YAu4 (C2/m), (001) surface, 9.4 Å film
functional: r²SCAN+SOC
work function: 4.82 eV

Ca2Pd2Ga(1 0 0) surface (C2/c), slab thickness = 9.5 Å
functional: PBEsol
density of states within about 0.2 eV of the Fermi level: 0.487 states/eV per atom

Ta2MoGa(1 1 0) surface (P4/mmm), slab thickness = 9.4 Å
functional: HSE06
computed band gap: 0.00 eV

Mn2TiSe4(0 1 0) surface (Cm), slab thickness = 7.0 Å
functional: HISS
largest spin moment on one atom: 4.645 μB

BaRh2GaAs (I4mm)
functional: PBEsol
formation energy: -0.78 eV per atom

BaSc4Al5(1 0 1) surface (P4/mmm), slab thickness = 13.6 Å
functional: BEEF-vdW
remark: doubtful: it includes the strain energy of another functional's geometry
surface energy: 1.26 J/m²

ordered Sb2Se1.5Te1.5, Pb-for-Sb substitution (site 2 of 4) in a sheet, substitution level 1/8
functional: TPSS
remark: doubtful
work function: 5.34 eV

AgCd2GaO4 (I-42m), Cl substituting for O, 1 in 16
functional: rMS-RPBEl
density of states within about 0.4 eV of the Fermi level: 0.051 states/eV per atom

CaNi4Sn2(1 0 1) surface (I4/mcm), slab thickness = 10.9 Å
functional: r²SCAN+rVV10+SOC
computed band gap: 0.00 eV

LaTiSb2 (P4/nmm), (101) surface, 11.9 Å film
functional: HSE06
remark: doubtful: it includes the strain energy of another functional's geometry
surface energy: 0.98 J/m²

Y4SbBi3 (P2/c)
functional: r2SCAN
lattice constant a: 7.709 Å
lattice constant b: 8.901 Å
lattice constant c: 7.708 Å

Gd2S3-type Y2O3 (Pnma), (001) surface, 12.8 Å film
functional: HSE06
mean distance to the nearest neighbour: 2.189 Å
distance between the film's outermost nuclei: 11.53 Å
shortest distance between two atoms: 2.069 Å